Simulation summary

LiSmSe₂ [R-3m] by PBEsol => volume 23 Å³/atom
Au [P6/mmm] by rSCAN => density of states within about 0.4 eV of the Fermi level 0.259 states/eV per atom
Ta4ReWMnCr [Pm], 2 + 2 superlattice by HSE06 => volume 15 Å³/atom
Fe₄MnCoPt₄Ni₂ [P4mm], SL with (m, n) = (1, 1) by MACE-MPA-0 (machine-learned potential) => elastic constant C44 117.7 GPa, Poisson's ratio (Hill average) 0.306, longitudinal speed of sound in a polycrystal 5.029 km/s, transverse speed of sound in a polycrystal 2.657 km/s, elastic Debye temperature 372.5 K
Ba₂SnPbO₆ [P4/mmm], SL with (m, n) = (2, 2) by PBEsol => formation energy -2.0 eV/atom
K6OSeS [P3m1], 1 + 1 superlattice by mTASK (remark: doubtful) => hole mass (harmonic mean over directions) 8.287 m_e
CrP [P6₃/mmc] by r2SCAN => density 5.667 g/cm³, mean distance to the nearest neighbour 2.314 Å, lattice constant a 3.074 Å, lattice constant c 5.943 Å, mean distance from Cr to its 6 nearest neighbours 2.314 Å [observed: CrP (Pnma): density = 5.49 g/cm³ (theoretical density)]
Hf2TaNbSi2 [Pma2], 2 + 2 superlattice by r2SCAN => volume 17 Å³/atom
Sc4Os3Ru3Co2 [R-3m], 1 + 1 superlattice by LDA => magnetic moment 0.0 μB/atom
Sr₄RhAu [Pmmn], SL with (m, n) = (2, 2) by r2SCAN => mean distance from Au to its 8 nearest neighbours 3.287 Å
KNaPo [P4/nmm] by r2SCAN => computed band gap 1.8 eV
L21 CrCo₂In by BEEF-vdW => magnetic moment 0.8 μB/atom [observed: saturation moment per atom = 0.295 μB (L2_1, 5 K)]
Nb₆TlIn [P-4m2], SL with (m, n) = (2, 2) by r2SCAN => density of states within about 0.4 eV of the Fermi level 1.223 states/eV per atom
VZnAlGa [Pmm2], SL with (m, n) = (2, 2) by r2SCAN => mean distance from Al to its 12 nearest neighbours 2.723 Å
Co₁₀CuPd [P-6m2], SL with (m, n) = (1, 1) by SevenNet-l3i5 (machine-learned potential) => elastic constant C44 60.75 GPa, Poisson's ratio (Hill average) 0.330, longitudinal speed of sound in a polycrystal 5.498 km/s, transverse speed of sound in a polycrystal 2.768 km/s, elastic Debye temperature 409.8 K
Hf2Zr2C2SeS [P-6m2], 1 + 1 superlattice by r²SCAN+rVV10 => density of states within about 0.4 eV of the Fermi level 0.213 states/eV per atom
TiRhNi₄ [F-43m] by PET-OMat-S (machine-learned potential) => Poisson's ratio (Hill average) 0.295, longitudinal speed of sound in a polycrystal 6.057 km/s, transverse speed of sound in a polycrystal 3.267 km/s, elastic Debye temperature 473.0 K
Co4Ni4N [I4/mmm], 1 + 1 superlattice by SevenNet-l3i5 (machine-learned potential) => elastic Debye temperature 505.6 K
HfBiTe, sheet by SG4 (remark: doubtful) => work function 4.5 eV
3R-AgAlO₂ by LDA (remark: doubtful: it includes the strain energy of another functional's geometry) => formation energy -2.2 eV/atom
zeta-Ta₄C₃ by PET-OMat-S (machine-learned potential) => formation energy -0.7 eV/atom
BaSrAu₂As₂ [P-3m1], SL with (m, n) = (1, 1) by AM05 => reflectance at 589 nm 48.74 %, refractive index at 589 nm 3.947, extinction coefficient at 589 nm 2.516, refractive index at 193 nm 1.631, extinction coefficient at 193 nm 1.621
GdScCu₄ [Pmma], SL with (m, n) = (1, 1) by PBEsol => longitudinal speed of sound in a polycrystal 4.045 km/s, transverse speed of sound in a polycrystal 1.662 km/s, elastic Debye temperature 221.4 K
Al₃BiTe₂ [I4/mmm] by SCAN => density of states within about 0.4 eV of the Fermi level 0.316 states/eV per atom
HfZrZnN [C2/m], SL with (m, n) = (2, 2) by HSE06 => density of states within about 0.4 eV of the Fermi level 0.330 states/eV per atom
YNi₂B₂C [I4/mmm] by PBEsol => density of states within about 0.4 eV of the Fermi level 0.417 states/eV per atom
NbMoAs₂ [Pc], SL with (m, n) = (2, 2) by PBEsol => bulk modulus 189 GPa
Sc2Mn2CoAl [C2/m] by PBEsol => magnetic moment 0.3 μB/atom
Pd₂S [P6₃/mmc] by PBEsol => formation energy -0.2 eV/atom
Pt₂NiGa [I4/mmm] by optB88-vdW (remark: doubtful: it includes the strain energy of another functional's geometry) => formation energy -0.3 eV/atom
PNBrCl [Cm], SL with (m, n) = (2, 2) by rev-vdW-DF2 => electron effective mass 2.27 m_e
Sr₂Cu₂AlGaN₂ [P2₁/m], SL with (m, n) = (2, 2) by HSE12s => density of states within about 0.4 eV of the Fermi level 0.228 states/eV per atom